Computed values

Within HSE06, Ba2MnSi2O7Cl (space group P4bm) is found to have a calculated least direct gap of 4.15 eV.